Simulation summary

Task: estimate the HSE06+D3(BJ) result for a neutral S interstitial in Hf2Zr2VS10 [C2/m] (30-atom cell).
Answer: near-Fermi-level density of states (DOS, window half-width ≈ 0.4 eV) 0.045 states/eV per atom, spin polarization near the Fermi level 50.10 %, net μ_spin per cell 2 μ_B and maximum local spin moment 1.640 μ_B

Task: estimate the PBEsol result for the point defect N_{O} in rhombohedral Y3ScO [R-3m] (1/7 substitution).
Answer: near-Fermi-level density of states (DOS, window half-width ≈ 0.4 eV) 1.149 states/eV per atom

Q: What does r2SCAN give for monoclinic Mg4Au6InHg [P2/m]?
A: The density is 12.12 g/cm³, the average nearest-neighbour interatomic distance is 2.801 Å, the lattice constant a is 5.766 Å, the b lattice parameter is 4.695 Å, the c is 8.073 Å and the conventional unit cell angle β is 90.27 degrees.

Q: What does PET-OMat-S (machine-learned potential) give for a rhombohedral RuRh4(10-11) slab [R-3m] (film thickness 9.2 Å)?
A: The surface energy per unit area is 2.47 J m-2.

Task: estimate the LDA result for the (100) surface of Mo3Al8 [C2/m] (9.0 Å film).
Answer: work function φ 4.27 eV

Task: estimate the PET-OMat-S (machine-learned potential) result for monoclinic CoPSe [P21/c].
Answer: formation energy per atom -0.47 eV/atom

Q: What does PET-OMat-S (machine-learned potential) give for the point defect V_{Se}× (3-fold site) in rhombohedral Sb3Se4 [R-3m] (49-site supercell, μ_Se at the Se-rich limit) (remark: doubtful: it includes the strain energy of another functional's geometry)?
A: The formation energy E_f is 1.44 eV.

Task: estimate the HSE06 result for the point defect Be_{Si} in trigonal TaSi2 [P3212] (1/18 substitution).
Answer: substitution energy E_sub 0.50 eV

Q: What does r2SCAN give for the (001) surface of CaPtGa2 [Cmcm] (3.5 Å film)?
A: The surface energy per unit area is 1.15 J m-2.

Q: What does PBEsol give for hexagonal Ba5P3 [P63/mcm]?
A: The atomic volume is 34.4 Å3/atom.

Task: estimate the r2SCAN result for the point defect V_{Zn}× (site 2 of 5) in rhombohedral ordered Mg0.375Zn0.625O [R3m] (periodic cell with 48 atoms).
Answer: net μ_spin per cell 1.96 μ_B and maximum local spin moment 0.391 μ_B

Task: estimate the SCAN result for monoclinic ordered Sc2Te0.5Se2.5 [C2] (remark: doubtful: it includes the strain energy of another functional's geometry).
Answer: formation energy per atom -1.79 eV/atom

Q: What does rVV10 give for the point defect Sc_{W} (site 2 of 2) in trigonal ordered NbWS3.5Te0.5 [P3m1] (1/6 substitution)?
A: The substitution energy E_sub is -1.27 eV.

Task: estimate the PBEsol result for monoclinic Ba2SiSe5 [Cm].
Answer: CBM effective mass 0.90 m_e

Task: estimate the vdW-DF2 result for S substituting for Cl in trigonal Na3InCl6 [P-31c] (1 in 24).
Answer: calculated E_LUMO − E_HOMO 0.612 eV

Task: estimate the PBEsol result for a chalcopyrite MgSnSb2(110) slab (film thickness 6.9 Å).
Answer: CBM depth below vacuum 4.64 eV

Q: What does DD-RSH-CAM give for the point defect Hg_{Cd} (next to 4 S) in monoclinic Cd2Zn4S5Se [Pm] (1/4 substitution)?
A: The calculated largest eigenvalue gap in the neighborhood of the Fermi level is 2.932 eV and the calculated E_LUMO − E_HOMO is 2.932 eV.

Q: What does HSE06 give for a trigonal Ni7Cu2(11-20) slab [P-31m] (film thickness 8.5 Å) (remark: doubtful: the cells may be in different spin or electronic states, so their differences needn't come from the stated change)?
A: The work function φ is 4.25 eV.

Task: estimate the MS0 result for a tetragonal SrLa2S2F4(100) slab [I4/mmm] (film thickness 8.0 Å).
Answer: CBM depth below vacuum 2.15 eV

Task: estimate the HSEsol result for triclinic AgCu3In [P-1].
Answer: near-Fermi-level density of states (DOS, window half-width ≈ 0.2 eV) 0.225 states/eV per atom

Task: estimate the HSEsol+SOC result for a sheet of BiSe2 [C2/m] (1 layer).
Answer: calculated VBM–CBM gap 1.35 eV

Q: What does BEEF-vdW give for Ga substituting for Co in CoCu6Al [Pmmm] (1 in 4)?
A: The near-Fermi-level density of states (DOS, window half-width ≈ 0.4 eV) is 0.465 states/eV per atom, the spin polarization near the Fermi level is -12.05 %, the net μ_spin per cell is 1.752 μ_B and the maximum local spin moment is 1.491 μ_B.

Q: What does HSE06 give for monoclinic Ti3NbCo4Si4 [Pm]?
A: The atomic volume is 14.3 Å3/atom.

Q: What does r2SCAN give for B substituting for C in Hf4GeC2P [P-6m2] (1 in 8)?
A: The lattice constant a is 3.378 Å, the c is 12.66 Å, the doped-site bond distance d_avg, averaged over the 6 nearest neighbours is 2.343 Å and the relative change in volume per atom is 0.805 %.

Task: estimate the PBE0 result for the point defect Ga_{Si} in monoclinic GeSiN2O [Cc] (25% Ga substitution).
Answer: calculated largest eigenvalue gap in the neighborhood of the Fermi level 3.756 eV, calculated E_LUMO − E_HOMO 0.000 eV, net μ_spin per cell 1 μ_B and maximum local spin moment 0.220 μ_B

Task: estimate the r2SCAN result for the (100) surface of SrCuGa2Al [I-4m2] (8.4 Å film).
Answer: near-Fermi-level density of states (DOS, window half-width ≈ 0.2 eV) 0.485 states/eV per atom

Q: What does r2SCAN give for the point defect In_{Al} (10-fold site) in triclinic Pd7Al3 [P-1] (1/9 substitution)?
A: The near-Fermi-level density of states (DOS, window half-width ≈ 0.4 eV) is 0.297 states/eV per atom.

Task: estimate the PET-MAD-S 1.6 (machine-learned potential) result for monoclinic NbV2Mo3Si2 [C2].
Answer: E_mix (ref. V3Mo3Si2 and Nb3Mo3Si2, both R32) 26.78 meV/atom

Q: What does MACE-MPA-0 (machine-learned potential) give for the point defect Zr_{Ti} in L12 TiPt3 [Pm-3m] (1/8 substitution)?
A: The substitution energy E_sub is -0.50 eV.

Q: What does HSE06 give for the (100) surface of Pd2NiF8 [C2/m] (4.5 Å film) (remark: not the ground state)?
A: The work function φ is 8.12 eV.

Task: estimate the r2SCAN result for NaScAs2O7 [C2].
Answer: formation energy per atom -2.15 eV/atom

Q: What does PBEsol give for monoclinic Au3InAl [P21/m]?
A: The atomic volume is 18.6 Å3/atom.